At the DFT (r2SCAN) level, FeIr8 in I4/mmm shows a compression modulus of 342 GPa.
According to B3LYP, Si4Ge3Sn in Pmm2 (+4.5% biaxial strain in the (010) plane, other dimensions held) has a calculated lowest direct bandgap of 1.195 eV.
According to SCAN+rVV10, rhombohedral ReB$_{3}$ in R$\bar{3}$m has a DOS within ~0.2 eV of E$_{F}$ of 0.297 states/eV per atom.
According to DFT (PBEsol), rhombohedral ordered Mg$_{0.25}$Hg$_{0.25}$Cd$_{0.5}$Te in R3m has an average volume per atom of 34.0 A^3/atom.